With rev-vdW-DF2, we obtain for InAsTe3 (Cmc21) an enthalpy of formation of -0.13 eV atom⁻¹.
Calculations on Ba4GeAs4 (#218) with r²SCAN yield a G of 22 GPa and a Young modulus of 55 GPa.
With r²SCAN, we obtain for Hf3Zn11 (#71) a bulk modulus K of 118 GPa.
Calculations on viitaniemiite (NaCaAl(PO4)(OH)F2) with r²SCAN yield a V/N of 10.8 Å^3/atom.
With r²SCAN, we obtain for Mn2FeGe3(001) (#65) an E_ads(H) from r2SCAN of -0.90 eV, an E_ads(S) from r2SCAN of -1.78 eV and an E_ads(H) − E_ads(S) (r2SCAN) of 0.88 eV.
Calculations on huntite-type ytterbium aluminum borate with r²SCAN (remark: the magnetic order is undecided) yield a magnetic moment per atom of 0.05 Bohr magnetons per atom.
Calculations on silicon monoselenide (#36) with r2SCAN+rVV10 yield a sliding barrier ΔE_slide of 5.16 meV/Å² and a sliding barrier ΔE_slide (larger value if there are two inequivalent gaps) of 5.16 meV/Å².
Calculations on NaSr3NbO6 (R-3c) with G0W0@r2SCAN yield a calculated G0W0 band gap of 5.59 eV.
With r²SCAN, we obtain for Co4Ir (#87) a V/N of 11.8 Å^3/atom.
With HSE06+D3, we obtain for AgInSnSe4 (#82) an enthalpy of formation of -0.46 eV atom⁻¹.
With GGA-PBEsol, we obtain for Ti2W (#164) a calculated Eg of 0.00 eV.
Calculations on MgNiAl4(001) (#51) (spin-unpolarized) with r²SCAN yield an electron work function of 3.93 eV.